Computed values

monoclinic InGa2Te3 (C2/m, no. 12), temperature: 900, bands: hse06, doping: 19 by Boltzmann transport with scattering in proportion to the density of states (r²SCAN's bands fitted to HSE06's, with spin-orbit coupling) → n-type Seebeck coefficient S (10¹⁹ cm⁻³, 900 K, DOS-proportional scattering) -335 μV K⁻¹, Seebeck coefficient at 900 K and a hole concentration of 10¹⁹ cm⁻³ (scattering rate proportional to the DOS) 389 μV K⁻¹
orthorhombic ordered ZnTe0.8S0.2 (Imm2, no. 44), temperature: 900, bands: hse06, doping: 19 by Boltzmann transport with scattering in proportion to the density of states (r²SCAN's bands fitted to HSE06's, with spin-orbit coupling) → n-type Seebeck coefficient S (10¹⁹ cm⁻³, 900 K, DOS-proportional scattering) -151 μV K⁻¹, Seebeck coefficient at 900 K and a hole concentration of 10¹⁹ cm⁻³ (scattering rate proportional to the DOS) 321 μV K⁻¹